DFT results

tetragonal Ba3As2 (I-42d, #122) by r2SCAN+rVV10 shifted to the HSE06 gap => calculated absorption onset relative to the band gap 0.21 eV, direct-transition absorption onset at α = 10 × 10⁴ cm⁻¹ 2.05 eV, α_dir(589 nm) 11 per μm, ideal solar cell efficiency for a 0.5 μm thick absorber with direct absorption only 15.8 %
tetragonal Zn5CuPt4 (P4/mmm, #123) by r2SCAN meta-GGA => imaginary dielectric function ε_2 (interband only) at 3 eV 8.7, imaginary dielectric function ε_2 (interband only) at 5 eV 7.2
monoclinic Au4PdTi (C2/m, #12) by r2SCAN meta-GGA => average QTAIM atomic volume of Ti 10.0 Å^3, average QTAIM atomic volume of Pd 16.0 Å^3, average QTAIM atomic volume of Au 18.4 Å^3
triclinic C16H12AgClN2O4S (P-1, #2) by r2SCAN+rVV10 => volume 10.8 A^3/atom
orthorhombic SnK2Cl4 (Cmmm, #65) by r2SCAN+rVV10 => minimum tin–chlorine bond distance d_min 2.83 angstrom, minimum potassium–chlorine bond distance d_min 3.11 angstrom
Rb12NpO7 (R-3) by r2SCAN+rVV10 => electron count per formula unit in the interstitial region 0.44
tetragonal PdCoLaAs2 (P4/nmm, #129) by r2SCAN meta-GGA => net spin moment 0.00 μB per atom
rhombohedral PtLaCl (R-3m, #166) by r2SCAN+rVV10 shifted to the HSE06 gap => refractive index extrapolated to infinite wavelength 3.45, high-frequency relative permittivity 11.9, refractive index at a wavelength of 589 nm 3.94, birefringence in the long-wavelength limit 0.957, Δn at 589 nm 1.081, direct-transition absorption onset at α = 1 × 10⁴ cm⁻¹ 1.78 eV
monoclinic In2Te5 (C2/m, #12) by r2SCAN+rVV10 => in-plane m_e* 0.44 m₀, electron DOS mass m_de 0.37 m₀, effective conduction band density of states (300 K) 5.7e+18 cm⁻³, energy of the next conduction band above the lowest one 0.32 eV, effective hole mass 0.41 m₀, in-plane hole mass 0.36 m₀
Nd(HF)(BF4)2F (P21/m) by r2SCAN meta-GGA => hydrogen electric field gradient (V_zz) 3.17 ×10²¹ V/m², η of the EFG at H 0.03, size of the H NMR quadrupolar coupling C_Q 0.219 MHz, highest nuclear quadrupole resonance frequency of hydrogen 0.166 MHz
orthorhombic CuGdSrTe2S (Cmcm, #63) by r2SCAN+rVV10 => average QTAIM atomic volume of Sr 19.6 Å^3, average QTAIM atomic volume of Gd 17.3 Å^3, average QTAIM atomic volume of Cu 15.1 Å^3, average QTAIM atomic volume of Te 39.6 Å^3, average QTAIM atomic volume of S 27.1 Å^3
Tb3FeGaS7 (P63) by HSE06 hybrid DFT (remark: 4f levels left out) => calculated minimum vertical gap between the valence and conduction bands 2.79 eV
half-Heusler FeTaSb by r2SCAN meta-GGA => E_f -0.19 eV atom⁻¹
tetragonal Sn2TiO4 (P42/mbc, #135) by r2SCAN+SOC => spin splitting of the valence band 0.00 meV, spin-splitting coefficient α_VB 0.00 eV Å, conduction-band spin splitting 0.00 meV, conduction-band spin-splitting coefficient α 0.00 eV Å
MgPt3In2 (P2/m) by r2SCAN meta-GGA => free-carrier plasma frequency 6.25 eV, rms Fermi velocity ⟨v_F²⟩^(1/2) 9.88 ×10⁵ m/s, ρ·λ 13.1 ×10⁻¹⁶ Ω m², minimum unscreened plasma frequency 4.87 eV, largest principal plasma frequency 7.21 eV, electrical resistivity times electron mean free path (ρ·λ) for transport along the best axis 9.77 ×10⁻¹⁶ Ω m²
monoclinic AlAg3F6 (C2/m, #12) by r2SCAN meta-GGA => band gap pressure coefficient -26.9 meV/GPa, calculated volumetric deformation potential of the energy gap 1.67 eV, calculated volume deformation potential of the minimum direct band gap 1.46 eV, modulus of hydrostatic compression 62.4 GPa